Computed values

With r2SCAN+rVV10, we obtain for Si2H6 adsorbed on bare α-quartz SiO2(0001) with siloxane-bridge termination (molecular adsorption, coverage 0.70 nm⁻²) a shortest non-bonded adsorbate H to surface Si distance of 3.11 angstrom, a largest Δd(Si-Si) on adsorption of 0.004 angstrom and a largest Δr(Si–H) upon adsorption of -0.003 angstrom.